Simulation summary

CrFe5Al4 (110) (P4/mmm, #123), thickness t = 8.0 Å by PET-OMat-S (machine-learned potential) -> surface energy 2.1 J/m2